Computed values

## Si-Si cleavage by HF2⁻(aq) in SiGe modeled as the Si(OH)3-Si(SiH3)2GeH3 cluster, 3 additional explicit H₂O, etchant at 1 mol L⁻¹, associative reaction path
PBE0-D3(BJ)/SMD//B3LYP-D4 results
remark: this method missed its lab check
largest free energy barrier at 25 °C measured from the reactants or any preceding minimum: 44.3 kJ mol⁻¹
log10(k_Eyring/s⁻¹) per bond at 25 °C with 1 mol/L etchant: 5.0

## the aqueous cleavage of the Si-O bond of Si(OH)3-OSi(OH)3 (a cluster model of SiO2) by H3PO4 with H3O⁺, 3 further explicit waters, etchant at 1 mol/L, its parts already together, associative path
LC-ωPBE-D3(BJ)/SMD//B3LYP-D4 results
remark: this method missed its lab check
largest free energy barrier at 25 °C measured from the reactants or any preceding minimum: 68.6 kJ mol⁻¹
log10 of the Eyring rate constant per bond (s⁻¹) at 25 °C and 1 M preassociated etchant: 0.8

## aqueous oxidation of the Si-H bond of SiH(GeH3)2-H (a SiGe cluster model) by H2O2 with HF, 3 additional explicit waters, 1 M preassociated etchant, alternative (not the lowest) path, one-step oxidation
PBE0-D3(BJ)/SMD//B3LYP-D4 results
remark: this method missed its lab check
largest free energy barrier at 25 °C measured from the reactants or any preceding minimum: 144.0 kJ mol⁻¹

## Si–N bond cleavage by aqueous OH⁻ in the silicon nitride cluster model SiF3-NHSiF3, 3 additional explicit H₂O, etchant at 1 mol L⁻¹, associative reaction path
PBE0-D3(BJ)/SMD//B3LYP-D4 results
remark: this method missed its lab check; ωB97M-V's Si-N barriers are far below those from measured etch rates
largest free energy barrier at 25 °C measured from the reactants or any preceding minimum: 80.5 kJ mol⁻¹
log10(k_Eyring/s⁻¹) per bond at 25 °C with 1 mol/L etchant: -1.3

## Si-O bond breaking in the Al silicate model anion SiF3-OAl(OH)3⁻ by H3PO4 in aqueous solution, 3 additional explicit H₂O, etchant at 1 mol L⁻¹, associative reaction path
PBE0-D3(BJ)/SMD//B3LYP-D4 results
remark: this method missed its lab check; the metal has fewer neighbors than in many solids, so may react far more easily than its film; the metal may hold too few waters; forms with a further bridge, which can be much lower, were left out
largest free energy barrier at 25 °C measured from the reactants or any preceding minimum: 47.2 kJ mol⁻¹
log10(k_Eyring/s⁻¹) per bond at 25 °C with 1 mol/L etchant: 4.5

## Si–Si bond rupture by NH3 in an aqueous medium for silicon modeled as SiH3-SiH3, explicit solvation by 3 further H2O, 1 mol dm⁻³ etchant, direct mechanism involving no adduct, as an alternative to the lowest route found
ωB97M-V/C-PCM//B3LYP-D4 results
remark: this method missed its lab check; rough, as a constrained structure stands in for a saddle
largest free energy barrier at 25 °C measured from the reactants or any preceding minimum: 147.0 kJ mol⁻¹

## wet-etch step in which aqueous HF cleaves the Si-Si bond of the Si(OH)3-Si(GeH3)3 cluster representing SiGe, extra explicit waters: 3, etchant: 1 M, mechanism: associative, path: alternative to the lowest found
LC-ωPBE-D3(BJ)/SMD//B3LYP-D4 results
remark: this method missed its lab check
largest free energy barrier at 25 °C measured from the reactants or any preceding minimum: 82.3 kJ mol⁻¹

## Si-O bond breaking by F⁻(aq) in SiO2 modeled as a Si(OH)2F-OSiH3 cluster, 2 additional explicit H₂O, etchant at 1 mol L⁻¹, associative reaction path
ωB97M-V/C-PCM//B3LYP-D4 results
remark: this method missed its lab check
largest free energy barrier at 25 °C measured from the reactants or any preceding minimum: 54.9 kJ mol⁻¹
log10(k_Eyring/s⁻¹) per bond at 25 °C with 1 mol/L etchant: 3.2